Calculated properties

Formula & Theory & Remark & Result \\
\hline
Ge$_{2}$ON$_{2}$(100) [Cmc2$_{1}$] on top of SiGe(110) [F$\bar{4}$3m], coincidence cell 2 & r2SCAN+rVV10 & - & work of interfacial separation 3.13 J m⁻²; minimum distance across the interface d$_{min}$ 1.63 Å; dipole-induced potential shift at the interface 2.85 eV \\
ZrC(001)–K(110) interface & r2SCAN+rVV10 & - & work of separation (WoS) 0.640 J m⁻²; W$_{adh}$ (upper limit 2 × metal surface energy) 0.265 J m⁻²; wetting angle 0 deg; interfacial distance 2.95 Å \\
Sc$_{2}$S$_{3}$(111) [Fddd] on top of LiH(100) [Fm$\bar{3}$m] & r2SCAN+rVV10 & - & work of interfacial separation 0.334 J m⁻²; minimum distance across the interface d$_{min}$ 2.04 Å; dipole-induced potential shift at the interface 0.832 eV \\
AuZn(100) [Pm$\bar{3}$m] on top of Ba$_{4}$As$_{2}$O(001) [I4/mmm] & r2SCAN+rVV10 & this method failed a lab check: work of separation & work of interfacial separation 1.40 J m⁻² \\
HfSi(001) [Pnma] on top of Cu(110) [Fm$\bar{3}$m], coincidence cell 4 & r2SCAN+rVV10 & - & work of interfacial separation 3.01 J m⁻²; minimum distance across the interface d$_{min}$ 2.20 Å; ΔΦ (film relative to the substrate) -0.662 eV \\
MgAl$_{2}$Se$_{4}$(0001) [R$\bar{3}$m] on top of Si(100) [Fd$\bar{3}$m], coincidence cell 3 & r2SCAN+rVV10 & - & work of interfacial separation 0.246 J m⁻²; minimum distance across the interface d$_{min}$ 3.36 Å; dipole-induced potential shift at the interface -0.657 eV \\
SnSb$_{2}$Te$_{4}$(0001) [R$\bar{3}$m] on top of SrTiO$_{3}$(110) [Pm$\bar{3}$m] & r2SCAN+rVV10 & - & work of interfacial separation 0.329 J m⁻²; minimum distance across the interface d$_{min}$ 3.19 Å; dipole-induced potential shift at the interface -0.0732 eV \\
Hf(0001) [P6$_{3}$/mmc] on top of Al$_{2}$O$_{3}$(0001) [R$\bar{3}$c] & r2SCAN+rVV10 & this method failed a lab check: work of separation & work of interfacial separation 1.73 J m⁻² \\
YNiSb(110) [F$\bar{4}$3m] on top of SrTiO$_{3}$(110) [Pm$\bar{3}$m] & r2SCAN+rVV10 & - & work of interfacial separation 1.63 J m⁻²; minimum distance across the interface d$_{min}$ 1.98 Å; dipole-induced potential shift at the interface -0.184 eV \\
Fm-3m ScS(100) on Pmmn CrSBr(001) & r2SCAN+rVV10 & this method failed a lab check: work of separation & work of interfacial separation 0.685 J m⁻² \\
I4/mmm In(001) on P6/mmm ZrB2(10-11), fit 2 & r2SCAN+rVV10 & - & work of interfacial separation 1.85 J m⁻²; minimum distance across the interface d$_{min}$ 2.31 Å; ΔΦ (film relative to the substrate) -0.0974 eV \\
NaMgAs(001) [P4/nmm] on top of InGaSb$_{2}$(100) [P$\bar{4}$m2] [zincblende (110)], coincidence cell 2 & r2SCAN+rVV10 & - & work of interfacial separation 0.386 J m⁻²; minimum distance across the interface d$_{min}$ 2.85 Å; dipole-induced potential shift at the interface -1.93 eV \\